Computed values

B3LYP-D4/C-PCM with no outer waters run on aqueous [Au(H2O)2]⁺, linear, singlet finished: highest harmonic vibrational frequency = 3772 cm⁻¹
B3LYP-D4/C-PCM with no outer waters run on water-solvated [Ca(HO2)(OH)(H2O)5] complex, distorted pentagonal bipyramidal, singlet, ligand bound by 1 OH, protonated at coordinated O; ligand, in any protonation state: peroxide finished: highest harmonic vibrational frequency = 3852 cm⁻¹
B3LYP-D4/C-PCM with no outer waters run on aqueous [Pd(NO3)(H2O)3]⁺ ion, square planar, singlet, ligand bound by 1 O; ligand, in any protonation state: nitrate finished: highest harmonic vibrational frequency = 3764 cm⁻¹
B3LYP-D4/C-PCM with no outer waters run on aqueous [ReO3F(OH)]⁻, distorted trigonal bipyramidal, singlet finished: highest harmonic vibrational frequency = 3743 cm⁻¹
B3LYP-D4/C-PCM with no outer waters run on water-solvated [RuOF4(HF)] complex, distorted octahedral, triplet finished: highest harmonic vibrational frequency = 3782 cm⁻¹
B3LYP-D4/C-PCM with no outer waters run on aqueous [Al(C2H4NO2)(OH)(H2O)3]⁺ ion, octahedral, singlet, ligand bound by 1 amine N and 1 carboxyl O; ligand, in any protonation state: glycinate finished: highest harmonic vibrational frequency = 3848 cm⁻¹
B3LYP-D4/C-PCM with no outer waters run on [Ir(OH)5(H2O)]2− in water, octahedral, S = 0 finished: highest harmonic vibrational frequency = 3785 cm⁻¹
B3LYP-D4/C-PCM with no outer waters run on [Cr(NH3)2(H2O)4]3+ in water, S = 3/2 state in an octahedral environment finished: highest harmonic vibrational frequency = 3788 cm⁻¹